| Crystal | System | Method | Remark | Distance from the molecule-derived O to the attacked Si site [Å] |
|---|---|---|---|---|
| a-SiC:H (42 at.% H, Si₄₀C₄₄H₆₀) | reaction Si-H + CH3OH → Si-OCH3 + H2 of one molecule with one Si-H bond, at one 1.49 Å bond picked for a low transition state, with the attacked Si bonded to 1 H and 3 C, and the leaving H to 1 Si, in the product | r²SCAN+rVV10 | the glass is a bond-switching model | 1.65 |